DFT results

r2SCAN+D3(BJ) gives BaS2O6 [R3] (remark: doubtful) a hole eff. mass (directional harmonic avg.) of 1.893 mₑ.

r2SCAN predicts that SrGaInS4 [P4/nbm] has a hole eff. mass (directional harmonic avg.) of 0.955 mₑ.

PBEsol gives SrSnPbTe3 [Imm2] (remark: doubtful) a hole eff. mass (directional harmonic avg.) of 0.183 mₑ.

LDA gives MgHgTe2 [Pmn2_1] a hole eff. mass (directional harmonic avg.) of 0.106 mₑ, a G_VRH of 11.53 GPa, a Young's modulus (Voigt–Reuss–Hill average) of 31.77 GPa, a Poisson's ratio νH in the Hill approximation of 0.378 and a speed of sound (longitudinal, polycrystalline) of 3.135 km s⁻¹.

MGGAC predicts that Ba3SrZn2P2Sb2 [Pm] has a hole eff. mass (directional harmonic avg.) of 0.284 mₑ.

PBEsol predicts that RbTaOI3Br [P1] (remark: doubtful) has a hole eff. mass (directional harmonic avg.) of 0.858 mₑ.

PBEsol gives RbScCdF6 [P312] (remark: doubtful) a hole eff. mass (directional harmonic avg.) of 7.275 mₑ.

PBEsol predicts that SnSiS2Se2 [C2] has a hole eff. mass (directional harmonic avg.) of 0.626 mₑ, a G_VRH of 11.20 GPa, a Young's modulus (Voigt–Reuss–Hill average) of 27.81 GPa, a Poisson's ratio νH in the Hill approximation of 0.241 and a speed of sound (longitudinal, polycrystalline) of 2.914 km s⁻¹.

PBEsol predicts that Zn2Al2O5 [Ima2] (remark: doubtful) has a hole eff. mass (directional harmonic avg.) of 1.815 mₑ.

PBEsol gives CdMgSSe [Cm] (remark: doubtful) a hole eff. mass (directional harmonic avg.) of 0.424 mₑ.

AM05 gives PtGeS [P2_13] a hole eff. mass (directional harmonic avg.) of 0.332 mₑ.

PBEsol predicts that Cs2ZnCl4 [I4/mmm] has a hole eff. mass (directional harmonic avg.) of 1.061 mₑ, a G_VRH of 8.13 GPa, a Young's modulus (Voigt–Reuss–Hill average) of 21.37 GPa, an elastic constant C11 of 33.71 GPa and an elastic constant C12 of 9.74 GPa.